Calculated properties

Within r²SCAN, the (113) surface of AlPd5P (space group P4/mmm) is found to have a surface energy of 1.61 J/m².

The (100) surface of In4Bi2S9 (space group P21/m) was studied in r2SCAN+rVV10, where its surface energy equals 0.49 J/m².

The (109) surface of Ni4La3P4O2 (space group I4/mmm) (treated as non-magnetic) was studied in GGA-PBEsol (remark: perhaps lowered by a distortion), where its surface energy equals 1.27 J/m².

Within r²SCAN, the (101) surface of BaCe2O4 (space group Pnma) is found to have a surface energy of 0.93 J/m².

Within r2SCAN+rVV10, the (13-1) surface of SnLiTe2 (space group C2/c) is found to have a surface energy of 0.44 J/m².

Within GGA-PBEsol, the (312) surface of dizirconium silicide (Zr2Si) (space group I4/mcm) is found to have a surface energy of 2.23 J/m².

The (111) surface of CuAl2-type iron hemiboride was studied in r²SCAN, where its surface energy equals 2.84 J/m².

Within r²SCAN, the (100) surface of CdEu3O (space group Pm-3m) is found to have a surface energy of 0.62 J/m².

Within r²SCAN, the (151) surface of MnYB (space group Cmcm) is found to have a surface energy of 0.93 J/m².

Within r²SCAN, the (211) surface of Al2Ag (space group I4/mcm) is found to have a surface energy of 0.77 J/m².

The (20-21) surface of Al3BC3 (space group P63/mmc) was studied in r2SCAN+rVV10 (remark: may be polar), where its surface energy equals 2.13 J/m².

The (102) surface of titanium trisulphide (TiS3) (space group P21/m) was studied in r2SCAN+rVV10, where its surface energy equals 0.31 J/m².